Calculated properties

## Cd2GeSe4 (space group I-4)
MS1 results
remark: doubtful: it includes the strain energy of another functional's geometry
E_form: -0.5 eV atom⁻¹